Computed values

[PBEsol] Ti2S3 (R-3): D(E) averaged from about 0.4 eV below to about 0.4 eV above EF = 0.595 states/eV per atom
[vdW-DF] Pd3Ni3GeSi2 (P31m): D(E) averaged from about 0.4 eV below to about 0.4 eV above EF = 0.278 states/eV per atom